{"formula": "PrAs (praseodymium monoarsenide)", "sg": "Fm-3m, #225", "case": "Al as a dilute alloying solute", "xc": "r²SCAN+rVV10", "remark": "it replaces As; with a chemical potential of -3.55 eV for the replaced atom", "impurity solution energy relative to its pure element [eV]": 0.56}
{"formula": "Y-Mg-Cu compound YMgCu4", "sg": "F-43m, #216", "case": "Al as a dilute alloying solute", "xc": "DFT-r2SCAN", "remark": "it replaces Cu; with a chemical potential of -0.24 eV for the replaced atom", "impurity solution energy relative to its pure element [eV]": -0.80}
{"formula": "NiPdGe (nickel palladium germanide)", "sg": "P4/nmm, #129", "case": "Ga as a dilute alloying solute", "xc": "DFT-r2SCAN", "remark": "it replaces Ge; with a chemical potential of -1.06 eV for the replaced atom", "impurity solution energy relative to its pure element [eV]": -1.39}
{"formula": "HgTe (mercuric telluride)", "sg": "F-43m, #216", "case": "Sr as a dilute alloying solute", "xc": "r²SCAN+rVV10", "remark": "it replaces Hg; with a chemical potential of -0.32 eV for the replaced atom", "impurity solution energy relative to its pure element [eV]": -2.71}